At the DFT-HSE06 level, Nb3V2N5 (P-6m2) shows a density of states N(E) averaged over approximately E_F ± 0.4 eV of 0.070 states/eV per atom.

At the DFT-PBEsol level, Cs2GeBr5I (I4mm, no. 107) shows a mean atomic volume of 35.0 Å3/atom.

According to GFN1-xTB (tight binding), CaPb4Te2Se3 (Cm, no. 8) has a ΔH_mix relative to CaPb4Te5 (I4/m) and CaPb4Se5 (I4/m) of 2.856 meV atom⁻¹.

At the PET-OMat-S (machine-learned potential) level, Mn3Fe3Co (R3m, no. 160) (remark: not the ground state) shows an elastic stiffness constant C44 of 74.95 GPa, a Poisson's ratio (Hill) of 0.088, a polycrystalline P-wave velocity of 4.607 km/s, a polycrystalline transverse sound velocity of 3.096 km/s and a Debye temperature from elastic constants of 459.3 K.

According to r²SCAN+D3(BJ)-ATM, HgZnS2(010) (Pmc2_1, no. 26) (13.8 Å thick film) has a γ_surf of 0.36 J/m^2.

According to PET-OMat-S (machine-learned potential), CaRh2Ge2 (P4/nmm, no. 129) has a lowest optical phonon frequency at Γ (imaginary shown as negative) of 60.32 cm-1.

According to BEEF-vdW, TiMnRhGe(110) (F-43m, no. 216) (12.6 Å thick film) has a largest atomic spin magnetic moment of 2.866 μB.

According to DFT-r2SCAN, ZnRu7Si8 (Cmmm, no. 65) (middle dopant pair) has a shortest Zn–Zn distance of 4.133 Å.

According to r²SCAN+SOC, a neutral Zr antisite on the Hf site (ZrHf) in Y2HfZrN4 (P2/m, no. 10) (32-site supercell, all Δμ = 0 relative to the elemental phases) (remark: doubtful: it includes the strain energy of another functional's geometry) has an E_form of -0.03 eV.

At the DFT-r2SCAN level, HfGeSi2O8(100) (Cmm2, no. 35) (9.2 Å thick film) shows a calculated min. direct gap of 1.706 eV.

At the AM05 level, BaCuBiSe3(010) (P2_1/m, no. 11) (4.2 Å thick film) shows an EA of 2.59 eV.

According to DFT-HSE06, GaPbIO6(11-20) (P312, no. 149) (10.3 Å thick film) has a calculated band gap of 3.67 eV.

At the LAK level, a neutral Y interstitial in Y3RhAl3Sn2 (P31m) (27-atom cell, from the pure elements) (remark: doubtful: it includes the strain energy of another functional's geometry) shows an E_form of 4.22 eV.

At the SevenNet-l3i5 (machine-learned potential) level, YZrTiNi9 (R3m, no. 160) shows an incompressibility of 173 GPa.

According to DFT-r2SCAN, Nb6WPt(100) (I4/mmm, no. 139) (6.9 Å thick film) has a density of states N(E) averaged over approximately E_F ± 0.2 eV of 1.096 states/eV per atom.

At the MACE-MPA-0 (machine-learned potential) level, a neutral Si antisite on the Ge site (SiGe) in Ti3Ni3Ge2Si (P-62m, no. 189) (27-site supercell, all Δμ = 0 relative to the elemental phases) shows an E_form of -0.43 eV.